When MgLaCuZn (Imm2) is calculated with r2SCAN, the electronic density of states near the Fermi level (within about 0.4 eV) is 0.527 states/eV per atom.

When Eu2 Ge1 Mg2 Si1 (Pmc2$_1$, #26) is calculated with TASK, the electronic density of states near the Fermi level (within about 0.4 eV) is 2.122 states/eV per atom, the spin polarization around the Fermi energy is 99.57 % and the largest on-site spin moment is 6.555 μ_B.

When HfPt4Se9Te (P3m1) is calculated with GFN1-xTB (tight binding) (remark: doubtful: it relaxed to a cell whose proportions differ from the given one's by over 8%), the electronic density of states near the Fermi level (within about 0.4 eV) is 0.601 states/eV per atom.

When Mo1 S4 Zr1 (Pm, #6) is calculated with r2SCAN+D3(BJ), the electronic density of states near the Fermi level (within about 0.4 eV) is 0.546 states/eV per atom and the highest Γ-point phonon frequency of the simulation cell is 390.6 cm-1.